formula & space group & method & remark & calculated energy separation between the highest filled and lowest empty states [eV] \\
\hline
Sn4PbTe5 & C2/m, monoclinic & PBEsol & - & 0.000 \\
AuFeSr2O6 & R-3, rhombohedral & r2SCAN & not the ground state & 0.035 \\